Calculations on Pt incorporated on the Pd sublattice (PtPd) in ScPdP in P31m (1 out of 9) with LDA (remark: doubtful: the average over energy may be far from the value at the Fermi level itself, and can even change the other way) yield a density of states within about 0.4 eV of the Fermi energy of 0.273 states/eV per atom.
With PBEsol, we obtain for O incorporated on the N sublattice (ON) (next to 3 Ca and 3 Nb) in Ca4HfNb3N8 in R-3m (x_O = 12.5%) a density of states within about 0.4 eV of the Fermi energy of 0.321 states/eV per atom.
With PBEsol, we obtain for the (100) surface of MgZn3O4 in I4/mmm (4.3 Å film) a VBM depth below vacuum of 4.95 eV.
Calculations on substitutional Li (LiGe) in α-germanium (1 out of 32) with r2SCAN yield a calculated energy of the lowest unoccupied state relative to the highest occupied state of 0.000 eV.